| formula | symmetry | system | functional | remark | result |
|---|---|---|---|---|---|
| GeSi₅N₈ | Pm, no. 6 | C_N (site 3 of 8), on 1 of 16 sublattice sites | PBE+D3(BJ) | doubtful | M_tot per cell 1 Bohr magnetons |
| rock-salt PbSe | Fm-3m | neutral Pb vacancy, 32-atom cell | PBE | - | M_tot per cell 0.003 Bohr magnetons; largest local magnetic moment (spin contribution) 0.000 Bohr magnetons |
| Ga₃In₂P₅ | R3m, no. 160 | Hg_In (site 2 of 2), 25% Hg doping | optB86b-vdW | doubtful | M_tot per cell 0.496 Bohr magnetons; largest local magnetic moment (spin contribution) 0.176 Bohr magnetons |
| K₂Rb₂OBr₂ | Imm2, no. 44 | Ba_K (6-fold site), 25% Ba doping | PBEsol | doubtful | M_tot per cell 0.009 Bohr magnetons; largest local magnetic moment (spin contribution) 0.000 Bohr magnetons |
| double perovskite MoNiSr₂O₆ | I4/m, no. 87 | In_Ni, on 1 of 4 sublattice sites | PBEsol | - | M_tot per cell 5 Bohr magnetons; largest local magnetic moment (spin contribution) 1.449 Bohr magnetons |
| calcite-type AlBO3 | R-3c | Si substituting for B, 1 in 8 | mBJ | - | M_tot per cell 1 Bohr magnetons; largest local magnetic moment (spin contribution) 0.370 Bohr magnetons |
| GaSe | - | Ge_Ga in a sheet, on 1 of 18 sublattice sites | PBEsol+D3(BJ) | doubtful | M_tot per cell 0.499 Bohr magnetons; largest local magnetic moment (spin contribution) 0.075 Bohr magnetons |
| GaAl3O6 | R3 | neutral Ga vacancy, 40-atom cell | mBJ | - | M_tot per cell 3 Bohr magnetons; largest local magnetic moment (spin contribution) 0.717 Bohr magnetons |